[r2SCAN+rVV10] orthorhombic CsBeCrSe3 [Cmcm]: rms displacement along one axis at 0 K (Cs) = 0.047 Å, rms displacement along one axis at 0 K (Be) = 0.071 Å, rms displacement along one axis at 0 K (Cr) = 0.043 Å, rms displacement along one axis at 0 K (Se) = 0.042 Å
[DFT (r2SCAN)] tetragonal BaCu2Sb2 [P4/nmm]: resistivity rise at 300 K = 0.35 % per K, resistivity at 77 K = 3.6 μΩ cm, resistivity of 8nm wire along best of three axes at 300 K = 34 μΩ cm, current weighted mean free path at 300 K = 12 nm, Drude lifetime at 300 K = 13 fs, electronic thermal conductivity by Wiedemann Franz at 300 K = 41 W/(m K)